DFT results

We ran MACE-MPA-0 (machine-learned potential) on ScIn<sub>2</sub>AlO<sub>6</sub> (Cm) (uniaxially strained by -1% along [100]) and found that its V/N is 13.0 Å³/atom.